Computed values

| Formula | Symmetry | Case | Method | Remark | Result |
|---|---|---|---|---|---|
| intermetallic LaTi2Ir2 | I4/mmm | V_Ir[0] center, 25-atom supercell | r2SCAN | - | electronic density of states near the Fermi level (within about 0.4 eV) 0.935 states/eV per atom |
| strontium titanium tantalum oxide (Sr2TiTaO6) | Fm-3m | - | HSE06 | - | electronic density of states near the Fermi level (within about 0.4 eV) 0.191 states/eV per atom |
| calcium platinum copper phosphide (Ca2Pt7CuP3) | I-4m2 | - | rev-vdW-DF2 | - | electronic density of states near the Fermi level (within about 0.4 eV) 0.445 states/eV per atom |
| iron silicide (Fe11Si5) | Pm-3m | Os_Fe center (next to 3 Fe and 5 Si), site fraction 1/22 | r2SCAN | doubtful | electronic density of states near the Fermi level (within about 0.4 eV) 0.653 states/eV per atom; spin polarization near the Fermi level -34.66 %; total magnetization of the cell 38.84 μB; highest spin magnetic moment among all atomic sites 2.784 μB |
| ordered Zr0.5Ti0.5Te2 | P2/m | V_Ti[0] center, 48-atom supercell | vdW-DF | - | electronic density of states near the Fermi level (within about 0.4 eV) 0.430 states/eV per atom |
| intermetallic IrRh6Zn | P4/mmm | V_Ir[0] center, 32-atom supercell | r²SCAN-L | - | electronic density of states near the Fermi level (within about 0.4 eV) 1.157 states/eV per atom |
| intermetallic PtPdIn | C2/m | - | r²SCAN+SOC | - | electronic density of states near the Fermi level (within about 0.4 eV) 0.360 states/eV per atom |
| NbCo2Te3 | P21/m | neutral Co vacancy (9-fold site), 24-atom cell | r²SCAN+rVV10 | - | electronic density of states near the Fermi level (within about 0.4 eV) 0.511 states/eV per atom; spin polarization near the Fermi level -38.66 %; total magnetization of the cell 8.354 μB; highest spin magnetic moment among all atomic sites 1.680 μB |
| intermetallic NbMo5Pt2 | P-4m2 | V_Pt[0] center, 32-atom supercell | r2SCAN | - | electronic density of states near the Fermi level (within about 0.4 eV) 0.978 states/eV per atom |
| Ca3Sc2HfAs6 | C2/m | - | r²SCAN+SOC | - | electronic density of states near the Fermi level (within about 0.4 eV) 0.418 states/eV per atom |
| Ba2NiP | R3m | Sr substituting for Ba (site 2 of 2), 1 in 14 | r²SCAN+SOC | - | electronic density of states near the Fermi level (within about 0.4 eV) 0.605 states/eV per atom |
| hafnium zirconium carbide (Hf2ZrC3) | P-1 | - | HSE06 | - | electronic density of states near the Fermi level (within about 0.4 eV) 0.102 states/eV per atom |
| intermetallic LaNi2Al3 | P6/mmm | - | r²SCAN+rVV10 | - | electronic density of states near the Fermi level (within about 0.4 eV) 0.621 states/eV per atom |
| Mn2B (dimanganese boride) | I4/mcm | C_B center, site fraction 1/8 | LDA | - | electronic density of states near the Fermi level (within about 0.4 eV) 1.033 states/eV per atom |
| Cu2AlTeSe2 | Cmc21 | - | r2SCAN | - | electronic density of states near the Fermi level (within about 0.4 eV) 0.543 states/eV per atom |
| TiMoS3Te | P3m1 | - | HSE06+D3(BJ) | - | electronic density of states near the Fermi level (within about 0.4 eV) 0.236 states/eV per atom |
| intermetallic Pt5AuZn2 | Pbam | - | r2SCAN | - | electronic density of states near the Fermi level (within about 0.4 eV) 0.714 states/eV per atom |
| GeSiC | I41md | (110) surface, 5.9 Å film | r²SCAN+SOC | - | electronic density of states near the Fermi level (within about 0.4 eV) 0.324 states/eV per atom |
| intermetallic Mg3Zr4 | P63/m | - | rev-vdW-DF2 | - | electronic density of states near the Fermi level (within about 0.4 eV) 0.900 states/eV per atom |
| TaSn2S4Se2 | - | Te substituting for S (next to 3 Sn) in a sheet, 1 in 12 | WC | - | electronic density of states near the Fermi level (within about 0.4 eV) 0.265 states/eV per atom |
| Ti4C2PSe | P-6m2 | - | HSE06 | - | electronic density of states near the Fermi level (within about 0.4 eV) 0.319 states/eV per atom |
| uranium osmium silicide (UOs2Si2) | Fmmm | Bi_Si center, site fraction 1/16 | rVV10 | - | electronic density of states near the Fermi level (within about 0.4 eV) 0.908 states/eV per atom; spin polarization near the Fermi level 2.42 %; total magnetization of the cell 0.125 μB; highest spin magnetic moment among all atomic sites 1.746 μB |
| intermetallic V7Pt | I4/mmm | W_V center (next to 4 Pt and 10 V), site fraction 1/28 | HISS | - | electronic density of states near the Fermi level (within about 0.4 eV) 0.530 states/eV per atom |
| strontium iron cobalt oxide (Sr3Fe2CoO9) | P-3m1 | Ta_Sr center (site 1 of 2), site fraction 1/9 | r2SCAN | doubtful | electronic density of states near the Fermi level (within about 0.4 eV) 0.256 states/eV per atom |
| calcium silver zinc fluoride (CaAg2ZnF8) | C2/m | - | PBEsol | - | electronic density of states near the Fermi level (within about 0.4 eV) 0.405 states/eV per atom; Hill shear modulus 18.44 GPa; VRH Young's modulus 51.01 GPa; polycrystalline Poisson's ratio ν (Hill average) 0.384; polycrystalline longitudinal sound velocity 4.613 km/s; aggregate shear-wave velocity V_S 2.005 km/s |
| ZrPtSe2Te2 | P3m1 | Sb_Se center (next to 3 Zr), site fraction 1/8 | rVV10 | - | electronic density of states near the Fermi level (within about 0.4 eV) 0.270 states/eV per atom |
| B2 VRu | - | Ca_V center, Ca doping level: 25% | LDA | - | electronic density of states near the Fermi level (within about 0.4 eV) 0.969 states/eV per atom |
| Ca2Co4Ge3P | P4mm | Ni_Co center (next to 2 Ge and 2 P), Ni doping level: 12.5% | PBEsol | - | electronic density of states near the Fermi level (within about 0.4 eV) 0.599 states/eV per atom; spin polarization near the Fermi level 3.76 %; total magnetization of the cell 1.498 μB; highest spin magnetic moment among all atomic sites 0.453 μB |
| Ti2AlN | P63/mmc | Rh substituting for Al, 25% Rh | optB88-vdW | - | electronic density of states near the Fermi level (within about 0.4 eV) 0.533 states/eV per atom |
| Ca2ZnGa3Al4 | P-4m2 | neutral Ga interstitial, 30-atom cell | HSE06 | - | electronic density of states near the Fermi level (within about 0.4 eV) 0.227 states/eV per atom |
| barium indium oxide (Ba3InO) | Pm-3m | N_O center, N doping level: 25% | r²SCAN+D3(BJ)-ATM | - | electronic density of states near the Fermi level (within about 0.4 eV) 0.761 states/eV per atom |
| Pt7Cu | Fm-3m | - | TASK | - | electronic density of states near the Fermi level (within about 0.4 eV) 1.075 states/eV per atom |